Hf₂InN [P6₃/mmc] / optB88-vdW / density of states within about 0.2 eV of the Fermi level 0.356 states/eV per atom
CNSi₂Zr₄ [P3̄m1], (0001) in-plane biaxial strain of -0.75% / MS0 / density of states within about 0.2 eV of the Fermi level 0.330 states/eV per atom / energy relative to the unstrained cell 1.616 meV/atom / mean in-plane stress, positive in tension -2.029 GPa
Al₃GeRu₄ [P4/mmm] / PBEsol / density of states within about 0.2 eV of the Fermi level 0.706 states/eV per atom / shear modulus (Hill average) 102.6 GPa / Young's modulus (Hill average) 267.2 GPa / elastic constant C11 364.4 GPa / elastic constant C12 160.4 GPa / elastic constant C13 152.9 GPa
Al₂Ni [Cmmm] / r2SCAN / density of states within about 0.2 eV of the Fermi level 0.369 states/eV per atom
SbGa3P4 [P3m1] / PBEsol / density of states within about 0.2 eV of the Fermi level 0.323 states/eV per atom
CdCo₂Ge₂ [P3̄m1] / r2SCAN / density of states within about 0.2 eV of the Fermi level 0.805 states/eV per atom
CoNi₅ [P4/mmm] / WC / density of states within about 0.2 eV of the Fermi level 1.387 states/eV per atom / spin polarisation near the Fermi level -75.53 % / largest spin moment on one atom 1.735 μB
GeTe₂Y₃ [P3̄m1] / WC / density of states within about 0.2 eV of the Fermi level 0.329 states/eV per atom
CdSnS2 [Amm2] / r2SCAN-L / density of states within about 0.2 eV of the Fermi level 0.156 states/eV per atom / mean Fermi velocity 3.590 10⁵ m/s
CuPtW₂ [P4/mmm] / MS2 (remark: doubtful) / density of states within about 0.2 eV of the Fermi level 0.788 states/eV per atom / mean Fermi velocity 3.740 10⁵ m/s
GeNi₂Sc₂ [Immm], (010) in-plane biaxial strain of +1% / HSE06 / density of states within about 0.2 eV of the Fermi level 0.434 states/eV per atom / energy relative to the unstrained cell 2.172 meV/atom / mean in-plane stress, positive in tension 2.241 GPa
Ir₂Pt [Immm] / PBEsol / density of states within about 0.2 eV of the Fermi level 1.208 states/eV per atom / mean Fermi velocity 4.705 10⁵ m/s / Drude plasma energy (mean over directions) 8.261 eV / resistivity times mean free path, ρλ (mean over directions) 4.323 10⁻¹⁶ Ω m²
Se₄Te₂Zr₃ [P3̄m1] / r2SCAN-L / density of states within about 0.2 eV of the Fermi level 0.156 states/eV per atom
Ag₂Al₄CuIr [P3m1], -1.6% uniaxial deformation along [112̄0] / vdW-DF-cx / density of states within about 0.2 eV of the Fermi level 0.231 states/eV per atom
CSi₇ [R3] / vdW-DF-cx / density of states within about 0.2 eV of the Fermi level 0.124 states/eV per atom
Al₃CoTa₂ [R3̄m], [112̄0] axis strained by +1%, remaining dimensions unchanged / HSE06 / density of states within about 0.2 eV of the Fermi level 0.552 states/eV per atom / energy relative to the unstrained cell 1.362 meV/atom / uniaxial stress, positive in tension 2.972 GPa
WMn2 [Fd-3m] / r2SCAN+rVV10 / density of states within about 0.2 eV of the Fermi level 1.112 states/eV per atom
BaGe2 [P-3m1] / GAM / density of states within about 0.2 eV of the Fermi level 0.141 states/eV per atom
PbSc₃ [P6₃/mmc] / HSE06 / density of states within about 0.2 eV of the Fermi level 1.236 states/eV per atom
Ir₃Zn [Cmmm] / LDA (VWN) / density of states within about 0.2 eV of the Fermi level 0.862 states/eV per atom / mean Fermi velocity 4.557 10⁵ m/s
BaCu₂Ge₂Sc [P3̄m1] / LDA / density of states within about 0.2 eV of the Fermi level 0.411 states/eV per atom
Ag₂InNi₃ [R3̄m], using the Mg₂Ni₃In cell parameters / r2SCAN+rVV10 / density of states within about 0.2 eV of the Fermi level 0.732 states/eV per atom
Au₄Hf [I4/m] / PBEsol+SOC / density of states within about 0.2 eV of the Fermi level 0.261 states/eV per atom
AlCu₃ [I4/mmm] / r2SCAN-L / density of states within about 0.2 eV of the Fermi level 0.319 states/eV per atom / mean Fermi velocity 9.752 10⁵ m/s